Simulation summary

Task: estimate the DFT-PBEsol result for the (11-20) surface of HgAs2 [P-3m1] (5.5 Å film).
Answer: surface formation energy 0.43 J/m2

Task: estimate the DFT-r2SCAN result for a neutral Ge-on-Mn antisite in orthorhombic MnNiGe [Pnma] (24-atom cell).
Answer: average outward movement of the atoms coordinating the defect site 0.024 Å and largest displacement of a host atom 0.109 Å

Task: estimate the r2SCAN+SOC result for Hf2ZrTiN2 [Amm2] (remark: doubtful: it includes the strain energy of another functional's geometry).
Answer: formation enthalpy -1.36 eV per atom

Q: What does DFT-PBEsol give for Cd2Ge2AsP3 [C2]?
A: The electron effective mass m* is 0.05 m0.

Task: estimate the vdW-DF2 result for a Sn_{V} center in zinc orthovanadate [Cmce] (1 in 4) (remark: doubtful: the moment doesn't fit the electron count, so bands are partly filled on this k-mesh).
Answer: total magnetization of the cell 0.807 μB and maximum atom-resolved spin moment 0.124 μB

Task: estimate the DFT-r2SCAN result for a (010) film of MgZrNi2 (about 10 Å thick (on the ordered crystal's own axes)).
Answer: density of states within about 0.2 eV of the Fermi energy 0.723 states/eV per atom

Q: What does DFT-r2SCAN give for an Au_{Ag} center in La2AgCu [Pmn2_1] (1 in 8)?
A: The energy of substitution is -1.31 eV.

Q: What does SevenNet-l3i5 (machine-learned potential) give for a neutral Ti_{Nb} center in TiNbGaC [P-6m2] (32-atom cell, from the pure elements)?
A: The E_f is -0.54 eV.

Task: estimate the r2SCAN+rVV10 result for a Mn_{Al} center in Heusler NbRu2Al (1 in 8).
Answer: density of states within about 0.4 eV of the Fermi energy 0.243 states/eV per atom, spin polarization near EF 25.44 %, total magnetization of the cell 4.493 μB and maximum atom-resolved spin moment 3.972 μB

Q: What does DFT-HSE06 give for Pb substituting for Al (site 2 of 6) in Al6BAs7 [R3m] (1 in 24) (remark: doubtful: a missing or small moment may come from starting with too little spin, or none)?
A: The calculated largest spacing between adjacent energy levels near the Fermi level is 0.479 eV, the calculated HOMO-LUMO gap is 0.000 eV, the total magnetization of the cell is 0.000 μB and the maximum atom-resolved spin moment is 0.000 μB.

Q: What does DFT-HSE06 give for Ca3InO [Pm-3m]?
A: The density of states within about 0.4 eV of the Fermi energy is 0.445 states/eV per atom.

Q: What does DFT-PBEsol give for a neutral Y-on-In antisite in YNi2In [P63/mmc] (32-atom cell, from the pure elements)?
A: The E_f is 0.40 eV.